Ir / PET-OMAD-S (machine-learned potential) / bulk modulus: 386 GPa [expt.: bulk modulus 363 GPa]
HfZrTi2O8 (C2/m) / TPSS / calculated band gap: 2.18 eV